Calculated properties

According to PBEsol on HSE06 geometries, a pair made of substitutional Au and substitutional Se (Au_Si–Se_Si) in Si (elemental silicon) (charge 0, spin 1/2, about Cs symmetry, nucleus: Si with 3 Si at 2.32 to 2.33 Å and 1 Au at 2.35 Å, 2.35 Å from the atom with the most spin) (remark: not a gapped ground state in this method; sensitive to the k-mesh; the isotropic part lacks core polarization) has an isotropic ²⁹Si hyperfine coupling a of 8.67 MHz and an axial ²⁹Si hyperfine coupling b (A∥ = a + 2b) of -0.32 MHz.
At the DD-PBE0 on HSE06 geometries level, an interstitial Zn atom (Znᵢ) in zinc-blende Si₀.₅Ge₀.₅ (an ordered alloy, charge +1, spin 1/2, about Td symmetry, nucleus: Si with 4 Ge at 2.40 Å, 7.22 Å from the atom with the most spin, mean of 4 alike) (remark: the isotropic part lacks core polarization) shows an isotropic ²⁹Si hyperfine coupling a of -5.50 MHz and an axial ²⁹Si hyperfine coupling b (A∥ = a + 2b) of 0.00 MHz.
At the HSE06 level, Al on Si's site next to Y on Zr's site in ZrSiO4 (space group I41/amd) (charge -1, spin 1/2, about Cs symmetry, nucleus: Si with 4 O at 1.61 to 1.63 Å, 4.02 Å from the atom with the most spin) (remark: the isotropic part lacks core polarization) shows an isotropic ²⁹Si hyperfine coupling a of 0.70 MHz and an axial ²⁹Si hyperfine coupling b (A∥ = a + 2b) of -0.21 MHz.
According to PBEsol on HSE06 geometries, a pair made of As substituting for Si and Sc substituting for Si (As_Si–Sc_Si) in 4H-carborundum (4H polytype, charge +1, spin 1/2, on the hexagonal site of Si and the quasi-cubic site of Si, about Cs symmetry, nucleus: Si with 4 C at 1.86 to 1.88 Å, 1.86 Å from the atom with the most spin, mean of 2 alike) (remark: the isotropic part lacks core polarization) has an isotropic ²⁹Si hyperfine coupling a of 15.0 MHz and an axial ²⁹Si hyperfine coupling b (A∥ = a + 2b) of 0.54 MHz.
According to HSE06, a pair made of B substituting for Si and Mg substituting for Si (B_Si–Mg_Si) in β-trisilicon tetranitride (charge -2, spin 1/2, about Cs symmetry, nucleus: Si with 4 N at 1.72 to 1.74 Å, 3.36 Å from the atom with the most spin, mean of 2 alike) (remark: the isotropic part lacks core polarization) has an isotropic ²⁹Si hyperfine coupling a of 1.84 MHz and an axial ²⁹Si hyperfine coupling b (A∥ = a + 2b) of -0.48 MHz.
At the PBEsol on HSE06 geometries level, vanadium substituting for Si in Si₂N₂O (disilicon dinitride oxide) (space group No. 36) (charge -1, spin 1, about C1 symmetry, nucleus: Si with 1 O at 1.63 Å and 3 N at 1.68 to 1.74 Å, 3.06 Å from the atom with the most spin) (remark: the isotropic part lacks core polarization) shows an isotropic ²⁹Si hyperfine coupling a of -19.9 MHz and an axial ²⁹Si hyperfine coupling b (A∥ = a + 2b) of -1.06 MHz.
According to PBEsol on HSE06 geometries, Mn substituting for Hf (Mn_Hf) in hafnon (hafnium orthosilicate) (charge 0, spin 3/2, about C2v symmetry, nucleus: Si with 4 O at 1.63 to 1.64 Å, 3.68 Å from the atom with the most spin, mean of 2 alike) (remark: the isotropic part lacks core polarization) has an isotropic ²⁹Si hyperfine coupling a of -4.13 MHz and an axial ²⁹Si hyperfine coupling b (A∥ = a + 2b) of -0.54 MHz.
According to r2SCAN on HSE06 geometries, a pair made of Ga substituting for Si and an interstitial Cu atom (Ga_Si–Cuᵢ) in quartz (silicon dioxide) (space group No. 154) (charge -1, spin 1/2, about C1 symmetry, nucleus: Si with 4 O at 1.64 to 1.72 Å and 1 Cu at 2.34 Å, 2.34 Å from the atom with the most spin) (remark: this charge is never the stable one; the isotropic part lacks core polarization) has an isotropic ²⁹Si hyperfine coupling a of -264 MHz and an axial ²⁹Si hyperfine coupling b (A∥ = a + 2b) of -19.3 MHz.